Simulation summary

HSE06 on r²SCAN geometries predicts that indium sesquioxide in Ia-3, no. 206 (bixbyite-type structure, in tension along [110], other stresses relaxed) (remark: the same calculation in r2SCAN missed its lab check; earlier instabilities weren't tested) has an ideal tensile strength (estimated at r2SCAN's peak strain) of 16.1 GPa.

RPBE ΔSCF on r²SCAN+rVV10 geometries gives a C atom (in C4H8O; bonded to 2 H and 2 C; one of 2 alike) of reacted butanal (turned into C4H9O2 (with OH from the slab, on Ti)) on TiN(111) with a mixed O/OH termination (O:OH = 2:1) filling all sites of the next N layer (coverage 1.08 per nm²) (remark: not checked against measurements; an idealized termination; other products may be lower; the hole is probably overscreened in this small cell) a core-level C 1s binding-energy shift (relative to C bonded to 2 H and 2 C in gaseous butanal, a mean over 2 such atoms, after adding the adsorbate-free surface's work function) of -2.43 eV.

RPBE + harmonic transition-state theory on rescaled r²SCAN geometries and vibrations predicts that N_i migration in iridium dioxide in P42/mnm, no. 136 (at rest N takes a site of O and pushes that atom out, under 1 bar of N2, as if the solution stayed dilute and no compound formed) (remark: not checked against measurements) has a log10 of the permeability in atoms/(m s) (100 °C) of -69.4, a log10 of the permeability in atoms/(m s) (400 °C) of -30.3 and a log10 of the permeability in atoms/(m s) (800 °C) of -12.1.

binary-encounter-Bethe (BEB) theory on G0W0 levels//ωB97X-D3(BJ) gives gaseous W(CO)5(OH2) (name: aquapentacarbonyltungsten) (remark: not checked against measurements) a total electron-impact ionization cross section at 50 eV of 22.4 Å², a total electron-impact ionization cross section at 70 eV of 24.3 Å², a total electron-impact ionization cross section at 100 eV of 24.4 Å², a total electron-impact ionization cross section at 200 eV of 20.3 Å², a total electron-impact ionization cross section at 500 eV of 12.4 Å² and a total electron-impact ionization cross section at 1000 eV of 7.65 Å².

r²SCAN on HSE06 geometries predicts that a Mg atom occupying a Hf lattice site paired with a Cu interstitial defect in monoclinic hafnium dioxide in P21/c, no. 14 (charge 0, spin 1/2, about C1 symmetry) has a net spin on all the Cu atoms of 0.59 electrons, a net spin on all the Hf atoms of 0.00 electrons, a net spin on all the Mg atoms of 0.00 electrons and a net spin on all the O atoms of 0.41 electrons.

harmonic transition-state theory on RPBE//rev-vdW-DF2 gives the reaction SiH3I* → SiH3* + I* on Ni/Si-terminated NiSi(010) (axes b < a < c) (remark: a pose with a barely broken bond is lower; it probably has a faster way to split) a log10 of the backward rate constant in s⁻¹ (300 °C, per site at unit coverages) of 6.5.

harmonic transition-state theory on r²SCAN+rVV10//rev-vdW-DF2 gives the Si2H6* + Cl* → SiH3SiH2* + HCl* step on the (100) surface of CoSi, Co/Si-terminated and precovered with 8.5 Cl per nm² (1.17 nm² cell) (remark: the same calculation in rev-vdW-DF2 missed its lab check on clean surfaces' barriers; the surface itself rearranges; the layer rearranges into a higher form than its reference, and a lower one may exist; the slab's lower magnetic state isn't used) a log10 of the backward rate constant in s⁻¹ (300 °C, per site at unit coverages) of -0.6.

rev-vdW-DF2 predicts that F in place of one Ni atom in the top plane of the ferromagnetic Ni(100) surface (F relaxes off the site) has a height of F above the clean surface's top atoms of 1.20 Å, a displacement of F from the lattice site of 2.27 Å, a distance from F to the nearest Ni of 2.02 Å, a Bader charge of F of -0.67 e, a change in the slab's magnetic moment of -0.4 μB and a largest displacement of a host atom of 0.08 Å.